Computed values

r²SCAN gives AgO8S2Sr in P-1, No. 2 a specific heat capacity at constant volume cV (T = 298 K) of 0.522 J g⁻¹ K⁻¹. r2SCAN+rVV10 gives In2Mg3Se6 in R3, No. 146 a specific heat capacity at constant volume cV (T = 298 K) of 0.330 J g⁻¹ K⁻¹. r²SCAN predicts that La3Ga3Al2SnO14 in P321 has a specific heat capacity at constant volume cV (T = 298 K) of 0.420 J g⁻¹ K⁻¹. r²SCAN gives BaMn2As2 in I4/mmm a specific heat capacity at constant volume cV (T = 298 K) of 0.300 J g⁻¹ K⁻¹. r²SCAN gives Ru2SiZr in Fm-3m, No. 225 a specific heat capacity at constant volume cV (T = 298 K) of 0.283 J g⁻¹ K⁻¹. r²SCAN gives AgAlO8Si3 in P-1, No. 2 a specific heat capacity at constant volume cV (T = 298 K) of 0.594 J g⁻¹ K⁻¹. r²SCAN gives Cu2FeS4Si in I-42m, No. 121 a specific heat capacity at constant volume cV (T = 298 K) of 0.514 J g⁻¹ K⁻¹. r2SCAN+rVV10 predicts that ordered ZnTe0.8S0.2 in Imm2, No. 44 has a specific heat capacity at constant volume cV (T = 298 K) of 0.273 J g⁻¹ K⁻¹. r2SCAN+rVV10 gives PtSeS in P21/m a specific heat capacity at constant volume cV (T = 298 K) of 0.222 J g⁻¹ K⁻¹. r2SCAN+rVV10 gives Ba6S5Se in C2/m, No. 12 a specific heat capacity at constant volume cV (T = 298 K) of 0.272 J g⁻¹ K⁻¹. r²SCAN gives Ba3Lu4O9 in R32, No. 155 a specific heat capacity at constant volume cV (T = 298 K) of 0.272 J g⁻¹ K⁻¹. r²SCAN gives LiO6SbSr3 in R-3c, No. 167 a specific heat capacity at constant volume cV (T = 298 K) of 0.463 J g⁻¹ K⁻¹. r2SCAN+rVV10 predicts that BaSr2S3 in P-3m1 has a specific heat capacity at constant volume cV (T = 298 K) of 0.348 J g⁻¹ K⁻¹. r2SCAN+rVV10 predicts that CuAu-type In0.5Ga0.5As has a specific heat capacity at constant volume cV (T = 298 K) of 0.281 J g⁻¹ K⁻¹. r²SCAN predicts that KGd(SO4)2·H2O in P21/c, No. 14 has a specific heat capacity at constant volume cV (T = 298 K) of 0.583 J g⁻¹ K⁻¹. r2SCAN+U predicts that FeIn2O6Sc in R3, No. 146 has a specific heat capacity at constant volume cV (T = 298 K) of 0.458 J g⁻¹ K⁻¹. r²SCAN gives rock-salt MgS in Fm-3m a specific heat capacity at constant volume cV (T = 298 K) of 0.796 J g⁻¹ K⁻¹. r²SCAN gives MgPd2Sb2Zr in I-42d, No. 122 a specific heat capacity at constant volume cV (T = 298 K) of 0.249 J g⁻¹ K⁻¹. r²SCAN gives Tb(SO4)F·H2O in P21/c, No. 14 a specific heat capacity at constant volume cV (T = 298 K) of 0.535 J g⁻¹ K⁻¹. r2SCAN+rVV10 gives NaB3H8 in Pmn21 a specific heat capacity at constant volume cV (T = 298 K) of 1.82 J g⁻¹ K⁻¹. r²SCAN gives CuV3O8 in P-1 a specific heat capacity at constant volume cV (T = 298 K) of 0.638 J g⁻¹ K⁻¹. r2SCAN+U gives Co2LiO4 in P2/m, No. 10 a specific heat capacity at constant volume cV (T = 298 K) of 0.641 J g⁻¹ K⁻¹. r2SCAN+U gives F5LaMn in C2/c, No. 15 a specific heat capacity at constant volume cV (T = 298 K) of 0.540 J g⁻¹ K⁻¹. r2SCAN+rVV10 predicts that K2MnS2 in Ibam has a specific heat capacity at constant volume cV (T = 298 K) of 0.595 J g⁻¹ K⁻¹.